Crystal, Space group, Case, Method, Remark, Result
Hf3NbCN2(100) surface, I4mm, film 9.0 angstroms in thickness, HSE, -, calculated E_gap 0.00 eV
ScTi3, Cmcm, -, r2SCAN+rVV10, -, DOS within ~0.2 eV of E_F 0.822 states/eV per atom
In6GaAs7, I-4m2, "mercury replacing indium (site 1 of 3), 1 out of 12", SOGGA, -, substitution energy 1.06 eV
SrNi2Zn3, P6/mmm, -, mBEEF, -, DOS within ~0.4 eV of E_F 0.473 states/eV per atom
Fe3Al2, Fdd2, -, r²SCAN, doubtful: it includes the strain energy of another functional's geometry, enthalpy of formation -0.15 eV/atom
CdZn5S6, Cm, "neutral vacant sulfur site (site 4 of 6), 48-atom supercell, referenced to the pure elements", r²SCAN, -, formation energy 3.87 eV
Rb2MgCl2Br2, I4/mmm, -, PET-MAD-S 1.6 (machine-learned potential), -, compression modulus 21 GPa
YAl3O6, -, "film with its surfaces parallel to the (100) planes, slab thickness of about 10 Å, indexed in the ordered cell, Al atoms nearest the surface replaced with In", HSE, "doubtful: the cells may differ in a second way, such as a distortion that only some of them made, so their differences needn't come from the stated change", calculated E_gap 2.99 eV
SrRh2SiGe, I4mm, "neutral vacant germanium site, 25-atom supercell, referenced to the pure elements", AM05, doubtful: it includes the strain energy of another functional's geometry, formation energy 3.08 eV
Sc5SeS5, C2/m, -, r²SCAN, -, unit-cell edge length a 11.68 Å; length of lattice vector b 5.249 Å; unit-cell parameter c 7.417 Å; density ρ 3.568 g/cm³; mean NN distance 2.574 Å; β (conventional cell) 108.2 °
MgScAu4Al2, R-3m, "neutral vacant gold site (next to 4 Al, 6 Au, 1 Mg and 3 Sc), 32 atoms per supercell", WC, -, DOS within ~0.4 eV of E_F 0.377 states/eV per atom
Sr2CuNi3P4, P-4m2, "neutral nickel-on-phosphorus antisite (site 2 of 3), 30 atoms per supercell", r²SCAN, -, "avg. 1NN radial relaxation around the defect (+ outward, − inward) 0.104 Å; maximum displacement of a host atom from its unrelaxed position 0.190 Å"
SnPtS2Se2, Cm, "2D slab, 4L", r2SCAN+D3(BJ), doubtful, ionisation energy 4.80 eV
Ba2SrWO6, C2/m, -, rMS-RPBEl, doubtful: it includes the strain energy of another functional's geometry, enthalpy of formation -2.57 eV/atom
Ni2AuZn(100) surface, Pmmn, film 6.4 angstroms in thickness, DFT-LDA, doubtful: it includes the strain energy of another functional's geometry, surface energy per unit area 2.21 J/m²
Sr2Co2O5, Cm, "manganese replacing cobalt (site 1 of 2), 1 out of 8", HSE, doubtful: it includes the strain energy of another functional's geometry, substitution energy -1.92 eV